First-principles data

At the DFT-r2SCAN level, the (100) face of RbIO₂F₂ (space group Pca2₁) (12.7 Å film) shows an IP of 6.50 eV.

At the AM05 level, the (110) surface of Tl2HgBr4 (space group C2/m) (8.4 Å film) shows an IP of 6.14 eV.

At the DFT-r2SCAN level, the (112̄0) face of MgHgZn₂Te₄ (space group P3m1) (11.0 Å film) shows an IP of 5.39 eV.

According to rVV10, a two-dimensional crystal of UO₂F₂ (space group R3̄m) (4 layers) has an IP of 9.02 eV.

At the DFT-PBEsol level, the (100) face of CaB₂C₂ (space group I4/mcm) (10.7 Å film) shows an IP of 5.25 eV.

According to r2SCAN+SOC, a sheet of Hf3TiS8 (space group R-3m) (2 layers) has an IP of 6.44 eV.

According to sX-LDA, the (010) surface of Cs2SnHg2Te4 (space group C2/m) (7.0 Å film) has an IP of 4.06 eV.

According to DFT-PBEsol, the (010) surface of InGa4PAs4 (space group Imm2) (6.0 Å film) has an IP of 4.92 eV.

According to rVV10, a sheet of Ca2In2S5 (space group P-3m1) (1 layer) has an IP of 5.78 eV.

At the DFT-HSE06 level, the (010) face of In₃Ga₂PSb₄ (space group Imm2) (8.8 Å film) shows an IP of 4.78 eV.

According to AM05, a sheet of Pt3S2TeSe3 (remark: doubtful) has an IP of 5.63 eV.

According to DFT-HSE06, the (100) face of K₂CaSn₂S₄ (space group C2/m) (13.0 Å film) has an IP of 4.42 eV.

According to DFT (LDA), the (100) surface of YAl3O6 (space group C2/c) (9.6 Å film) has an IP of 5.29 eV.

At the DFT-HSE06 level, the (100) face of dittmarite-type KH₂MnPO₅ (8.5 Å film) (remark: not the ground state) shows an IP of 6.01 eV.

According to HSE06+D3(BJ), a two-dimensional crystal of GeP (space group R3m) (4 layers) (remark: doubtful) has an IP of 5.12 eV.

At the r2SCAN+D3(BJ) level, a two-dimensional crystal of BSe (space group R3̄m) (1 layer) shows an IP of 5.89 eV.

At the DFT-PBEsol level, the (001) surface of CsHg2GaSe4 (space group I222) (4.6 Å film) shows an IP of 5.52 eV.

At the DFT (LDA) level, the (010) face of Cs₂TiF₄Cl₂ (space group C2/m) (3.4 Å film) shows an IP of 6.87 eV.

According to DFT-PBEsol, the (010) surface of ScWN3 (space group P21/m) (3.5 Å film) has an IP of 4.39 eV.

According to DFT-PBEsol, the (110) surface of SrAsH (space group P21/m) (6.3 Å film) has an IP of 3.71 eV.

According to DFT (LDA), the (0001) face of Cs₂CeCl₆ (space group P3̄m1) (6.0 Å film) has an IP of 7.12 eV.

At the DFT (LDA) level, a sheet of Pt4S3Se5 (remark: doubtful) shows an IP of 5.82 eV.

At the DFT-PBEsol level, a two-dimensional crystal of Sn₂NiF₆ shows an IP of 6.32 eV.

At the DFT-r2SCAN level, the (110) face of RbCl₂F (space group P4/mmm) (8.4 Å film) shows an IP of 6.48 eV.